Q: What does HSE give for the (101) ordered Mg0.5Cd0.5SnP2 surface (space group I-4, tetragonal) (half a plane of P termination above Cd, P and Sn, from the bulk band edges)?
A: The ionization potential (IP) is 5.27 eV.

Task: estimate the r²SCAN result for the (111) Ba2Pd5In4 surface (space group Fmmm, orthorhombic) (half a plane of Pd termination above Ba).
Answer: mean of the two principal surface stresses (tension positive) 0.9 N/m

Task: estimate the PBE0 result for the complex formed by Al at the Si position and Al at the Si position in zircon (ZrSiO4) (remark: the host may rearrange around Al_Si–Al_Si(+1)).
Answer: pair binding energy (positive means attraction) for Al_Si[0] + Al_Si[+] -> (Al_Si-Al_Si)[+] 1.10 eV

Q: What does r²SCAN give for the (10-10) surface of ScMgPd2Ga2 (space group P-3m1) (ending in half a plane of PdGa over ScMg and, on the other side, ending in half a plane of PdGa over PdGa)?
A: The average surface energy of the two slab faces is 1.54 J/m^2 and the mean tensile surface stress averaged over in-plane directions is 1.0 N/m.

Task: estimate the r²SCAN result for the (010) NH4BePO4 surface (space group Pna2_1, orthorhombic) (H termination above O, H and N, from the bulk band edges).
Answer: ionization potential (IP) 6.71 eV

Q: What does HSE give for Al at the Zn position in ZnTe (remark: further charges may be stable)?
A: The (-/+) level relative to the valence band maximum is 2.28 eV and the (-/+) level's depth below the conduction band minimum is 0.04 eV.

Q: What does r²SCAN give for the (010) Tutton salt Tl2Zn(SO4)2·6H2O surface (O termination above H, from the bulk band edges)?
A: The ionization potential (IP) is 6.82 eV.

Task: estimate the HSE result for the (10-1) AgOCN surface (space group P2_1/m, monoclinic) (O termination above C, from the bulk band edges).
Answer: electron affinity χ 2.17 eV